Computed values

We ran the learned potential PET-OMATPES on MnSnO4 (P2/c, no. 13) and found that its MLIP energy of the lowest competing structure found relative to the crystal (both relaxed with the same MLIP) is 2 meV atom⁻¹.